Computed values

[r²SCAN+rVV10] RuRh3In4 (Im-3m): bulk modulus = 183 GPa
[r²SCAN+rVV10] zinc tin nitride (P4̄m2): bulk modulus = 158 GPa
[r²SCAN+rVV10] In₃S₂Se₂ (R3̄m): bulk modulus = 42 GPa
[r²SCAN+D4] Ac₂HO₂P (Cm): bulk modulus = 87 GPa
[DFT-r2SCAN] B₄O₁₂Sr₂TiZr (P1̄): bulk modulus = 111 GPa
[r²SCAN+rVV10] InKS₂ (R3̄m): bulk modulus = 53 GPa
[r²SCAN+rVV10] Al₂Ca₃Ge₂O₁₂Sr (R3m): bulk modulus = 191 GPa
[DFT-r2SCAN] OsRuW (Cmcm): bulk modulus = 352 GPa
[r²SCAN+rVV10] As₄LiMgY₃ (R3m): bulk modulus = 74 GPa
[r²SCAN+rVV10] KCa3GaAl2Ge3O14 (P1): bulk modulus = 92 GPa
[DFT-r2SCAN] N₃YZr₂ (I4/mmm): bulk modulus = 222 GPa
[DFT-r2SCAN] Ca₄N₃Y (R3̄m): bulk modulus = 48 GPa
[DFT-r2SCAN] Ru₂ScZr (Fm3̄m): bulk modulus = 177 GPa
[r²SCAN+rVV10] SnTe3 (P4/mmm): bulk modulus = 50 GPa
[DFT-r2SCAN] Be₂CGeN₄ (I4̄): bulk modulus = 257 GPa
[r²SCAN+rVV10] AgGa₂LiTe₄ (I4̄2m): bulk modulus = 40 GPa